Ba2SrBiO6 in R-3 was studied in DFT-r2SCAN, where its ω_p equals 1.00 eV, its v_F,rms equals 1.09 ×10⁵ m/s, its figure of merit ρ_0λ equals 56.8 ×10⁻¹⁶ Ω m² and its charge-current spin polarization P_j equals -100 %.
Y₂Pt₄GeSi₃ in P4̄m2 was studied in DFT-r2SCAN, where its ω_p equals 4.92 eV, its v_F,rms equals 5.94 ×10⁵ m/s, its figure of merit ρ_0λ equals 12.7 ×10⁻¹⁶ Ω m², its ω_p,min equals 3.47 eV, its largest principal value of ω_p equals 5.51 eV and its resistivity × MFP along the best axis equals 10.3 ×10⁻¹⁶ Ω m².
Within DFT-r2SCAN, La₄RhGa₃ in Pmm2 is found to have an ω_p of 2.51 eV, a v_F,rms of 2.75 ×10⁵ m/s, a figure of merit ρ_0λ of 24.1 ×10⁻¹⁶ Ω m², an ω_p,min of 1.92 eV, a largest principal value of ω_p of 2.82 eV and a resistivity × MFP along the best axis of 19.6 ×10⁻¹⁶ Ω m².
CaVSb3 in Pbcm was studied in r2SCAN+rVV10, where its ω_p equals 3.75 eV, its v_F,rms equals 8.29 ×10⁵ m/s, its figure of merit ρ_0λ equals 39.7 ×10⁻¹⁶ Ω m², its ω_p,min equals 0.46 eV, its largest principal value of ω_p equals 5.03 eV and its resistivity × MFP along the best axis equals 24.7 ×10⁻¹⁶ Ω m².